Crystal & Space group & Theory & Atomic volume [Å^3/atom] \\
\hline
TlKIn2O2 & Cm & PET-MAD-S 1.6 (machine-learned potential) & 22 \\